DFT results

Q: What does r²SCAN give for Cd<sub>2</sub>CrAl<sub>3</sub>O<sub>8</sub> in R-3m?
A: The largest local magnetic moment (spin contribution) is 2.902 μ_B.

Q: What does r²SCAN give for LiLaAu<sub>2</sub>Zn<sub>2</sub> in C2/m?
A: The ρ is 9.371 g/cm^3, the average nearest-neighbour interatomic distance is 2.761 Å, the a-axis length is 7.809 Å, the length of lattice vector b is 4.508 Å, the c lattice constant is 6.751 Å and the lattice angle β of the conventional cell is 90.01 °.